## Cu diffusion along the coincidence interface of Ru(0001) with two sheets of graphene, 13:16 surface unit cell match, twist angle 13.9°, graphene strain -1% and -1%
RPBE+D4 results
remark: the same calculation in r2SCAN missed its lab check; an idealized interface; its electronic state is unsure; its dispersion energy is unsure
ΔE_sub of Cu relative to the most stable Cu state there: 0.00 eV
energy difference between the substitutional Cu–vacancy pair on Ru sites and the most stable state of Cu there: 1.42 eV